First-principles data

[GFN1-xTB (tight binding)] hexagonal NbMoSe4 (No. 187), Sb_Nb defect, 1 in 4 (remark: doubtful: it relaxed to a cell whose proportions differ from the given one's by over 8%): density of states within about 0.4 eV of the Fermi level = 0.469 states/eV per atom
[DFT-PBE] monoclinic Ga4Al2P3Sb2As (No. 8): mean electron effective mass = 0.07 electron masses